DFT results

cubic C2 N4 Si1 [Pn-3m], O_i | the study of a defect (r²SCAN, against HSE06's band edges) | ΔEf of the defect at midgap under optimal growth conditions for its formation 3.46 eV | interstitial formation energy at mid-gap (elemental reference) 0.29 eV
orthorhombic Al4 Ba1 O7 [Pnma], F_i | the study of a defect (r²SCAN, against HSE06's band edges) | ΔEf of the defect at midgap under optimal growth conditions for its formation 1.00 eV | interstitial formation energy at mid-gap (elemental reference) -2.48 eV
monoclinic As1 Sb3 Sn2 Zn2 [C2], Cu_Zn | the study of a defect (r²SCAN+rVV10, against HSE06's band edges) | ΔEf of the defect at midgap under optimal growth conditions for its formation 0.30 eV | defect formation energy E_f (most stable site, EF at mid-gap, growth conditions favoring the defect) 0.30 eV
wurtzite InSb, Zn_i | the study of a defect (r²SCAN+rVV10, against HSE06's band edges) | ΔEf of the defect at midgap under optimal growth conditions for its formation 1.27 eV | interstitial formation energy at mid-gap (elemental reference) 1.27 eV
tetragonal SiS2 [I-42d], Al_Si | the study of a defect (r²SCAN, against HSE06's band edges, with one trapped carrier's self-interaction removed) | ΔEf of the defect at midgap under optimal growth conditions for its formation -0.02 eV
Ba2GeAs2 [P21/c], C on As's site | the study of a defect (r²SCAN+rVV10, against HSE06's band edges) | ΔEf of the defect at midgap under optimal growth conditions for its formation 3.10 eV
cubic In4 Se4 Sn1 [Pa-3], F_i | the study of a defect (r²SCAN, against HSE06's band edges) | ΔEf of the defect at midgap under optimal growth conditions for its formation 0.38 eV | interstitial formation energy at mid-gap (elemental reference) -3.19 eV
Bi3InO6 [R-3], interstitial H | the study of a defect (r²SCAN, against HSE06's band edges) | ΔEf of the defect at midgap under optimal growth conditions for its formation 0.53 eV
monoclinic Cu2SiS3, Fe_Si | the study of a defect (r²SCAN, against HSE06's band edges) | ΔEf of the defect at midgap under optimal growth conditions for its formation 0.23 eV
orthorhombic As1 In1 Si1 [Imm2], Li_i | the study of a defect (r²SCAN+rVV10, against HSE06's band edges) | ΔEf of the defect at midgap under optimal growth conditions for its formation 0.58 eV | interstitial formation energy at mid-gap (elemental reference) -0.34 eV
monoclinic Ge1 I8 In2 [C2/m], Zn_In | the study of a defect (r²SCAN+rVV10, against HSE06's band edges, with one trapped carrier's self-interaction removed) | ΔEf of the defect at midgap under optimal growth conditions for its formation 0.38 eV
La3Al5O12 garnet, S_i | the study of a defect (r²SCAN, against HSE06's band edges) | ΔEf of the defect at midgap under optimal growth conditions for its formation 4.58 eV | interstitial formation energy at mid-gap (elemental reference) 4.52 eV
hexagonal Mo1 N2 [P-6m2], I_N | the study of a defect (r²SCAN, against HSE06's band edges) | ΔEf of the defect at midgap under optimal growth conditions for its formation 12.69 eV
triclinic C5H7ON3S·3H2O [P-1], P_S | the study of a defect (r²SCAN+rVV10, against HSE06's band edges) | ΔEf of the defect at midgap under optimal growth conditions for its formation 4.45 eV
α-Zn2V2O7 [C2/c], Cu_Zn | the study of a defect (r²SCAN, against HSE06's band edges) | ΔEf of the defect at midgap under optimal growth conditions for its formation 0.05 eV
GaAl2P3 [Cc], Cr on Al's site | the study of a defect (r²SCAN, against HSE06's band edges) | ΔEf of the defect at midgap under optimal growth conditions for its formation 1.69 eV | defect formation energy E_f (most stable site, EF at mid-gap, growth conditions favoring the defect) 1.69 eV
orthorhombic O5 Sc2 Ti1 [Cmc2_1], Mg_Sc | the study of a defect (r²SCAN, against HSE06's band edges) | ΔEf of the defect at midgap under optimal growth conditions for its formation 0.51 eV
monoclinic O8 Pb2 Ti3 [C2/m], Cu_Pb | the study of a defect (r²SCAN+rVV10, against HSE06's band edges) | ΔEf of the defect at midgap under optimal growth conditions for its formation 0.72 eV | defect formation energy E_f (most stable site, EF at mid-gap, growth conditions favoring the defect) 0.72 eV
trigonal Al1 C1 N1 Si1 [P3m1], Cu_i | the study of a defect (r²SCAN, against HSE06's band edges) | ΔEf of the defect at midgap under optimal growth conditions for its formation 4.77 eV | interstitial incorporation energy of copper from its elemental phase, with the Fermi level at the centre of the band gap 4.77 eV
monoclinic As3 Cd2 P1 Si2 [C2], Al_i | the study of a defect (r²SCAN, against HSE06's band edges) | ΔEf of the defect at midgap under optimal growth conditions for its formation 3.77 eV | interstitial formation energy at mid-gap (elemental reference) 2.83 eV
tetragonal Bi1 Ga2 P1 [I-42d], Zn_i | the study of a defect (r²SCAN+rVV10, against HSE06's band edges) | ΔEf of the defect at midgap under optimal growth conditions for its formation 1.90 eV | interstitial formation energy at mid-gap (elemental reference) 1.90 eV
Ba6Ge2O [P21/c], interstitial Cl | the study of a defect (r²SCAN, against HSE06's band edges) | ΔEf of the defect at midgap under optimal growth conditions for its formation 0.09 eV | interstitial formation energy at mid-gap (elemental reference) -4.44 eV
tetragonal Ag1 As2 In3 Te2 [P-4m2], Li_i | the study of a defect (r²SCAN+rVV10, against HSE06's band edges) | ΔEf of the defect at midgap under optimal growth conditions for its formation 0.39 eV | interstitial formation energy at mid-gap (elemental reference) -1.28 eV
orthorhombic Cd1 Mg2 S2 Se1 [Cmc2_1], H_i | the study of a defect (r²SCAN+rVV10, against HSE06's band edges) | ΔEf of the defect at midgap under optimal growth conditions for its formation 1.69 eV